Simulation summary

compound, symmetry, case, theory, result
NaTl-type lithium aluminide, -, +2% uniaxial strain parallel to [001], PBE+D3(BJ), volume 15.3 Å³/atom
HfTiS4, P2/m, +1.5% shear strain between [010] and [001], PBE+D3(BJ), energy relative to the unstrained cell 0.841 meV/atom; shear stress 0.908 GPa
ordered Hf0.75Ti0.25Se2, -, "two-dimensional crystal, uniaxial strain of +1% in the sheet plane, transverse to the shortest primitive vector, no Poisson relaxation", DFT-PBEsol, electron affinity 5.31 eV
ordered InP0.75As0.25, "Cm, #8", +1.5% equibiaxial strain in (001), HSE06@PBE, calculated band gap 0.80 eV